Computed values

With DFT (LDA), we obtain for Sr at the Ca position (Sr(Ca)) in Ca₆Sn₂NS (#225) (1 out of 18) a density of states within about 0.4 eV of the Fermi level of 0.522 states/eV per atom.
With rVV10, we obtain for a 2D form of TeSe₂ (#166) (1L nanosheet) a cleavage energy of 0.4 J/m2.